When W2RuNi (space group P4/mmm) is calculated with r²SCAN, the D(E) averaged from about 0.2 eV below to about 0.2 eV above EF is 0.521 states/eV per atom and the mean Fermi speed is 5.309 10⁵ m/s.

We ran r2SCAN+rVV10 on Nb2PtS4Se2 (space group P3m1) and found that its D(E) averaged from about 0.2 eV below to about 0.2 eV above EF is 0.482 states/eV per atom.

We ran LDA on La3NZn (space group P4/mmm) and found that its D(E) averaged from about 0.2 eV below to about 0.2 eV above EF is 0.814 states/eV per atom.

When COTi2 (space group P4/mmm) is calculated with r²SCAN, the D(E) averaged from about 0.2 eV below to about 0.2 eV above EF is 0.442 states/eV per atom and the mean Fermi speed is 5.730 10⁵ m/s.

When La3YBi4 (space group Cmmm) (+2.25% shear strain between [100] and [001]) is calculated with r²SCAN, the D(E) averaged from about 0.2 eV below to about 0.2 eV above EF is 0.088 states/eV per atom, the energy relative to the unstrained structure is 3.064 meV/atom and the σ_shear is 1.225 GPa.

When Al4Mo2Y (space group I4/mmm) is calculated with TPSS, the D(E) averaged from about 0.2 eV below to about 0.2 eV above EF is 0.492 states/eV per atom.

We ran HSEsol+SOC on TaNbMo2 (space group P4/mmm) and found that its D(E) averaged from about 0.2 eV below to about 0.2 eV above EF is 0.552 states/eV per atom and its mean Fermi speed is 7.467 10⁵ m/s.

When MoSb4V (space group Cm) is calculated with HSE06, the D(E) averaged from about 0.2 eV below to about 0.2 eV above EF is 0.259 states/eV per atom.

We ran WC+SOC on BCaPt3 (space group P-6m2) and found that its D(E) averaged from about 0.2 eV below to about 0.2 eV above EF is 0.173 states/eV per atom.

When Ga2Al2AsBi3 (space group P3m1) (on the lattice of Ga2Al2AsSb3) is calculated with WC, the D(E) averaged from about 0.2 eV below to about 0.2 eV above EF is 0.072 states/eV per atom.

When L10 AlTi (-3% uniaxial deformation along [001]) is calculated with LDA, the D(E) averaged from about 0.2 eV below to about 0.2 eV above EF is 0.887 states/eV per atom, the mean Fermi speed is 3.723 10⁵ m/s, the energy relative to the unstrained structure is 3.541 meV/atom and the stress along the uniaxial loading direction (positive for tension) is -2.504 GPa.

When Al3SiTa2 (space group Fmmm) is calculated with r²SCAN, the D(E) averaged from about 0.2 eV below to about 0.2 eV above EF is 0.279 states/eV per atom.

When AlOSc2Ti (space group P4/mmm) is calculated with WC, the D(E) averaged from about 0.2 eV below to about 0.2 eV above EF is 0.732 states/eV per atom.

When Tl4Pt2S2TeSe (space group Cm) is calculated with r²SCAN, the D(E) averaged from about 0.2 eV below to about 0.2 eV above EF is 0.064 states/eV per atom.

We ran r²SCAN on InLuMg2Y2 (space group P-3m1) and found that its D(E) averaged from about 0.2 eV below to about 0.2 eV above EF is 0.717 states/eV per atom.

We ran HSE12s on Al2LaPt3 (space group P6/mmm) (applied [0001]–[11-20] shear of +4.5%) and found that its D(E) averaged from about 0.2 eV below to about 0.2 eV above EF is 0.305 states/eV per atom, its energy relative to the unstrained structure is 8.657 meV/atom and its σ_shear is 3.381 GPa.

We ran GGA-PBEsol on CuV5 (space group Cmmm) and found that its D(E) averaged from about 0.2 eV below to about 0.2 eV above EF is 1.211 states/eV per atom, its Voigt–Reuss–Hill shear modulus is 56.10 GPa, its E_Hill is 153.4 GPa, its Drude plasma energy ħω_p averaged over directions is 4.606 eV, its mean ρ0 × λ over crystal directions is 7.423 10⁻¹⁶ Ω m² and its ν (Hill average) is 0.367.

When AgInTiZn (space group P4mm) is calculated with LAK, the D(E) averaged from about 0.2 eV below to about 0.2 eV above EF is 0.549 states/eV per atom and the mean Fermi speed is 3.977 10⁵ m/s.

When Nb3S5Se (space group R3) is calculated with rVV10, the D(E) averaged from about 0.2 eV below to about 0.2 eV above EF is 0.649 states/eV per atom.

When NScV2 (space group Cmmm) is calculated with r²SCAN, the D(E) averaged from about 0.2 eV below to about 0.2 eV above EF is 0.834 states/eV per atom, the mean Fermi speed is 2.585 10⁵ m/s, the Drude plasma energy ħω_p averaged over directions is 3.855 eV and the mean ρ0 × λ over crystal directions is 11.60 10⁻¹⁶ Ω m².

We ran revTPSS on MoS3TeTi (space group P3m1) and found that its D(E) averaged from about 0.2 eV below to about 0.2 eV above EF is 0.428 states/eV per atom and its largest single-site spin moment (m_max) is 0.047 Bohr magnetons.

We ran WC on AlMgZr6 (space group P4/mmm) and found that its D(E) averaged from about 0.2 eV below to about 0.2 eV above EF is 0.838 states/eV per atom.

When CGe8Si (space group Imm2) (ε_biax = -3.6% in the (001) plane) is calculated with vdW-DF-C09, the D(E) averaged from about 0.2 eV below to about 0.2 eV above EF is 0.104 states/eV per atom, the energy relative to the unstrained structure is 24.38 meV/atom and the mean in-plane stress σ∥ (positive = tensile) is -5.634 GPa.

When AlCuNi (space group P4mm) is calculated with HISS, the D(E) averaged from about 0.2 eV below to about 0.2 eV above EF is 0.286 states/eV per atom.

When Al4CoCuNi2 (space group Pmmm) is calculated with optB88-vdW, the D(E) averaged from about 0.2 eV below to about 0.2 eV above EF is 0.482 states/eV per atom.

We ran r2SCAN+SOC on CGe2Sn (space group R3m) ((0001) in-plane biaxial strain of +2%, no out-of-plane cell relaxation) and found that its D(E) averaged from about 0.2 eV below to about 0.2 eV above EF is 0.049 states/eV per atom.

When NiZn8 (space group I4/mmm) is calculated with LDA, the D(E) averaged from about 0.2 eV below to about 0.2 eV above EF is 0.299 states/eV per atom.

When C2HfN2V3 (space group P3m1) (at the lattice parameters of HfTa3C2N2) is calculated with GGA-PBEsol, the D(E) averaged from about 0.2 eV below to about 0.2 eV above EF is 0.707 states/eV per atom, the electron spin polarization in an energy window around EF is 19.15 % and the largest single-site spin moment (m_max) is 0.610 Bohr magnetons.

When BiNiTe (space group Pmn2_1) is calculated with r²SCAN, the D(E) averaged from about 0.2 eV below to about 0.2 eV above EF is 0.587 states/eV per atom.

When Cr7Ge (space group Pm-3) is calculated with GGA-PBEsol, the D(E) averaged from about 0.2 eV below to about 0.2 eV above EF is 0.906 states/eV per atom.

We ran LAK on Ir2Cd3 (space group P-3m1) (on the lattice of Ir2In3) and found that its D(E) averaged from about 0.2 eV below to about 0.2 eV above EF is 0.670 states/eV per atom.

We ran HSE03 on NiB (space group Cmcm) (+4.5% shear strain between [010] and [100]) and found that its D(E) averaged from about 0.2 eV below to about 0.2 eV above EF is 0.208 states/eV per atom, its mean Fermi speed is 6.245 10⁵ m/s, its energy relative to the unstrained structure is 7.058 meV/atom and its σ_shear is 6.399 GPa.